Simulation summary

optB88-vdW//rev-vdW-DF2 predicts that the reaction Hhfac* → hfac* + H* on Rh(111) (Hhfac: hexafluoroacetylacetone (enol), hfac: hexafluoroacetylacetonate) (remark: the same calculation in rev-vdW-DF2 missed its lab check) has a forward activation barrier from the adsorbed reactant of 0.90 eV and an ETS relative to the gas-phase reactant of -1.06 eV.
ωB97M-V/SMD//B3LYP-D4 with 12 explicit outer waters gives the monocation [Ni(C2H3O2)(H2O)5]⁺ in water solution (octahedral, triplet, ligand bound by 1 carboxyl O; ligand, in any protonation state: acetate) a total IAO charge on the outer water molecules of 0.30 e.
PBEsol gives LuCd2 [P6/mmm] (structure optimized with r2SCAN) (remark: the lattice has imaginary phonons at 295 K in one or more functionals) an a-axis ρ₀λ figure of merit in the constant-mean-free-path approximation of 13.1 ×10⁻¹⁶ Ω m², a c-axis ρ₀λ figure of merit in the constant-mean-free-path approximation of 7.51 ×10⁻¹⁶ Ω m² and a ρ·λ (constant-MFP model, with ρ taken as 3/Tr σ) of 10.5 ×10⁻¹⁶ Ω m².
r2SCAN+rVV10 gives 1,3-dimethylimidazol-2-ylidene adsorbed on Mo(110), with half a layer of O in threefold hollows (2×1) (molecularly adsorbed at 0.89 per nm²) (remark: not checked against measurements) an Ead (negative values indicate attraction to the surface) of -1.94 eV.